Simulation summary

Calculations on TiPdPt2 (P4/nmm, #129) with r²SCAN yield a crystallographic density Dx of 15.03 g/cm3, an atomisation energy per atom of 5.83 eV/atom and a D(EF) of 0.486 per eV per atom.
Calculations on a (001) slab of Y2H3S (P4/nmm, #129) with r²SCAN+rVV10 yield a surface energy per unit area of 0.55 J m-2.
With r²SCAN, we obtain for ThNiBeC (P4/nmm, #129) an atomic volume of 14.2 Å³ per atom.
With r²SCAN, we obtain for a (001) slab of MgMoO3 (C2/m, #12) a surface energy per unit area of 0.94 J m-2.
Calculations on Pt(111) at +1% strain with RPBE with the computational hydrogen electrode yield an overpotential for O₂ reduction of 0.562 V.
With PBE, we obtain for BaSc6Sb4 (I4/mmm) an atomic volume of 26.8 Å³ per atom.
Calculations on Si, doped with 10^20.7 cm⁻³ B, grown at 1200 °C with VASP (PBEsol) yield a base-10 logarithm of the hole concentration per cm³ of 20.70, an acceptor energy level of 0.0263 eV and a supersaturation (μ − μ_sat) of 0.235 eV.
With r²SCAN+rVV10, we obtain for a (010) slab of BaYb3Si5 (Cmcm, #63) a surface energy per unit area of 0.23 J m-2.
With PBE, we obtain for Cs3Rh6Pb10 (R-3m, #166) an atomic volume of 35.9 Å³ per atom.
Calculations on BaMnSbO6 (P312, #149) with r²SCAN+U yield an atomic volume of 14.8 Å³ per atom.
Calculations on K2B3ON3 (P321, #150) with r²SCAN+rVV10 yield a ΔEf of -1.29 eV/atom.
Calculations on GdHTe (P-6m2) with r²SCAN yield an elongation of the Wulff polyhedron of 1.03, a flatness of the Wulff polyhedron of 1, a surface energy weighted by Wulff facet area fractions of 0.79 J m-2, an energy of formation of a 5 nm nanocrystal of -1.206 eV/atom, a sphericity of the equilibrium crystal shape of 0.93 and a contribution of {0001} to the surface area of the equilibrium crystal shape (ECS) of 1 %.
With our DFT code (r²SCAN), we obtain for InP containing 10^15.5 Mg atoms/cm³, grown at 600 °C and anion richness 0.7 (0 = anion-poor, 1 = anion-rich) a base-10 logarithm of the hole concentration per cm³ of 15.50, a log₁₀(solubility/cm⁻³) of 18.73 and a supersaturation (μ − μ_sat) of -0.798 eV.
With r²SCAN, we obtain for a (001) slab of CaThGe3 (Pmmn, #59) a surface energy per unit area of 0.50 J m-2.
Calculations on Ba2CaTeO6 (Fm-3m, #225) with r²SCAN yield a crystallographic density Dx of 6.01 g/cm3, a decomposition energy ΔEd (compound minus competing phases) of -93 meV per atom and an atomisation energy per atom of 5.18 eV/atom. Experiment gives it a density of 6.04 g/cm³ (perovskite-type, X-ray density).
With r²SCAN, we obtain for BaCo2Ge2 (I4/mmm, #139) an atomic volume of 20.2 Å³ per atom.
With r²SCAN, we obtain for NdTmSiO5 (P21/c) a ΔEf of -3.64 eV/atom.
With HSE06, we obtain for Rb2PtH6 (P-3m1, #164) a calculated Eg (direct) of 4.81 eV.
Calculations on La2NH (R-3m) with r²SCAN yield a ΔEf of -1.04 eV/atom.
Calculations on K2CdBr2F2 (I4/mmm, #139) with HSE06 yield a calculated Eg (direct) of 4.67 eV.
With PBE, we obtain for H2N–Si–NH–Si–OCH3 dimers at −1% strain an E_strain + E_steric of 0.16 eV per dimer and an E_ion of 3.47 eV.
Calculations on potassium bromide (P42/mmc, #131) with r²SCAN yield a net spin moment of 0.00 μ_B/atom.
With r²SCAN, we obtain for Cu2Al3 (P-3m1) an atomic volume of 14.5 Å³ per atom.
Calculations on H2N–Si(O)–O–Si–H dimers at +0.5% strain with PBE yield an E_strain + E_steric of 0.51 eV per dimer.
With HSE06+D3, we obtain for aluminum oxybromide (Pmmn, #59) a calculated E_gap of 5.68 eV.
Calculations on zinc hydroxide (P212121, #19) with r²SCAN+rVV10 yield a crystallographic density Dx of 3.21 g/cm3, a decomposition energy ΔEd (compound minus competing phases) of 8 meV per atom and an atomisation energy per atom of 3.71 eV/atom. As measured, Zn(OH)2 (P212121) has a density of 3.053 g/cm³ (orthorhombic, 298 K).
Calculations on SmNiGe (P4/nmm, #129) with PBEsol (remark: 4f moments left out) yield a net spin moment of 0.00 μ_B/atom.
With VASP (PBEsol), we obtain for CuGaSe2 doped to 10^17.9 cm⁻³ with cadmium, grown at 900 °C in 10^−2 bar of hydrogen with anion and copper shares of 1 and 1 respectively, and subsequently annealed at 400 °C a supersaturation (μ − μ_sat) of -0.890 eV.
Calculations on a (112) slab of BaAuGe3 (I4mm, #107) with r²SCAN+rVV10 yield a surface energy per unit area of 0.82 J m-2.
Calculations on GaSe containing 10^16.55 P atoms/cm³, grown at 900 °C and anion richness 1 (0 = anion-poor, 1 = anion-rich) with our DFT code (r²SCAN) yield a base-10 logarithm of the hole concentration per cm³ of 16.02, a decimal logarithm of the compensation charge density in cm⁻³ of 14, a log₁₀(solubility/cm⁻³) of 18.24 and a supersaturation (μ − μ_sat) of -0.489 eV.
With HSE06, we obtain for HoBiO3 (R3c, #161) (remark: 4f levels left out) a calculated E_gap of 4.30 eV.
Calculations on Au2ZrBr6 (C2/m, #12) with r²SCAN+rVV10 yield an atomic volume of 29.9 Å³ per atom.